Computed values

crystal & symmetry & system & functional & remark & result \\
\hline
Sr2Pd & I4/mmm & Au substituting for Pd, 1 in 9 & DFT-r2SCAN & - & DOS within ~0.4 eV of E$_{F}$ 0.621 states/eV per atom \\
CaAuAl & P4/nmm & In substituting for Al, 1 in 8 & DFT-PBEsol & - & DOS within ~0.4 eV of E$_{F}$ 0.462 states/eV per atom \\
Hf$_{4}$IrZn$_{3}$ & Pmmm & neutral Hf vacancy (next to 8 Zn), 32 atoms per supercell & DFT-PBEsol & - & DOS within ~0.4 eV of E$_{F}$ 0.557 states/eV per atom \\
Mo2C & Pbcn & Si substituting for C, 25% Si & WC & - & DOS within ~0.4 eV of E$_{F}$ 0.638 states/eV per atom \\
Ti$_{4}$AuIn$_{3}$ & P4/mmm & Zn on the In site (site 2 of 2), substituted fraction x = 1/12 & DFT-r2SCAN & - & DOS within ~0.4 eV of E$_{F}$ 0.879 states/eV per atom \\
Ti$_{3}$Mn$_{2}$ & P4/mmm & - & BEEF-vdW & - & DOS within ~0.4 eV of E$_{F}$ 1.256 states/eV per atom; spin polarization near E$_{F}$ -22.42 %; max. atomic spin moment m$_{s}$ 0.885 μB \\
TiIrO$_{4}$ & Pmn2$_{1}$ & neutral Ir vacancy, 48 atoms per supercell & r2SCAN+D3(BJ)-ATM & doubtful: the average over energy may be far from the value at the Fermi level itself, and can even change the other way & DOS within ~0.4 eV of E$_{F}$ 0.322 states/eV per atom \\
Na$_{2}$LiAu$_{3}$ & P6$_{3}$/mmc & - & BLYP & - & DOS within ~0.4 eV of E$_{F}$ 0.253 states/eV per atom \\
Mg15Sb & P-6m2 & - & DFT-r2SCAN & - & DOS within ~0.4 eV of E$_{F}$ 0.373 states/eV per atom \\
ordered SnS$_{0.75}$Se$_{0.25}$Te & P3m1 & - & rev-vdW-DF2 & - & DOS within ~0.4 eV of E$_{F}$ 0.317 states/eV per atom \\
NbPd$_{14}$Ag & P4/mmm & Pt on the Pd site (site 1 of 5), substituted fraction x = 1/28 & DFT (LDA) & - & DOS within ~0.4 eV of E$_{F}$ 1.138 states/eV per atom \\
Ca$_{2}$Pt$_{4}$Al$_{3}$Si & P$\bar{4}$m2 & - & DFT (LDA) & - & DOS within ~0.4 eV of E$_{F}$ 0.487 states/eV per atom \\
V2Mn3Al & P4/mmm & Re substituting for Mn (next to 6 Mn and 8 V), 1 in 12 & DFT-r2SCAN & doubtful & DOS within ~0.4 eV of E$_{F}$ 0.552 states/eV per atom; spin polarization near E$_{F}$ -52.55 %; total spin magnetic moment of the cell 8.305 μB; max. atomic spin moment m$_{s}$ 2.254 μB \\
CuInSn & R$\bar{3}$m & neutral H interstitial defect, 24 atoms per supercell & r2SCAN+rVV10+SOC & - & DOS within ~0.4 eV of E$_{F}$ 0.323 states/eV per atom \\
Sc$_{5}$Ti$_{3}$N$_{8}$ & R$\bar{3}$m & - & DFT (LDA) & - & DOS within ~0.4 eV of E$_{F}$ 0.260 states/eV per atom \\
TaNiAgAl & F$\bar{4}$3m & Co on the Ni site, substituted fraction x = 1/8 & MS2 & - & DOS within ~0.4 eV of E$_{F}$ 0.482 states/eV per atom \\
Rh$_{6}$CuAl$_{5}$ & C2/m & - & DFT-PBEsol & - & DOS within ~0.4 eV of E$_{F}$ 0.286 states/eV per atom \\
Ba$_{3}$Mg$_{2}$In$_{7}$ & C2/m & neutral Mg vacancy, 36 atoms per supercell & vdW-DF & - & DOS within ~0.4 eV of E$_{F}$ 0.480 states/eV per atom \\
Ta$_{3}$W$_{2}$Mo & Pm & neutral Mo vacancy, 36 atoms per supercell & DFT-HSE06 & - & DOS within ~0.4 eV of E$_{F}$ 0.679 states/eV per atom \\
Zr$_{2}$CrIr$_{2}$CuAl$_{2}$ & P$\bar{4}$m2 & Mn on the Ir site (site 2 of 2), substituted fraction x = 1/8 & r2SCAN+rVV10 & doubtful: the run may have ended in a false, metastable or unconverged electronic or spin state & DOS within ~0.4 eV of E$_{F}$ 0.406 states/eV per atom; spin polarization near E$_{F}$ 15.88 %; total spin magnetic moment of the cell 11.85 μB; max. atomic spin moment m$_{s}$ 3.205 μB \\
La$_{2}$PtAuZn$_{4}$ & Amm2 & - & TM & - & DOS within ~0.4 eV of E$_{F}$ 0.578 states/eV per atom \\
AuAgBiSe$_{3}$ & P2$_{1}$/m & neutral Au-on-Bi antisite defect, 24 atoms per supercell & DFT-PBEsol & - & DOS within ~0.4 eV of E$_{F}$ 0.419 states/eV per atom \\
Mn$_{3}$Fe$_{3}$Ge$_{2}$ & P$\bar{6}$m2 & Al on the Ge site (site 1 of 2), substituted fraction x = 1/6 & HISS & doubtful: the cells may be in different spin or electronic states, so their differences needn't come from the stated change & DOS within ~0.4 eV of E$_{F}$ 0.242 states/eV per atom; spin polarization near E$_{F}$ -1.27 %; total spin magnetic moment of the cell 59.41 μB; max. atomic spin moment m$_{s}$ 4.041 μB \\
CrPd$_{5}$P & P4/mmm & neutral Pd vacancy (12-fold site), 28 atoms per supercell & DFT-HSE06 & - & DOS within ~0.4 eV of E$_{F}$ 0.318 states/eV per atom; spin polarization near E$_{F}$ 38.97 %; total spin magnetic moment of the cell 15.14 μB; max. atomic spin moment m$_{s}$ 3.711 μB \\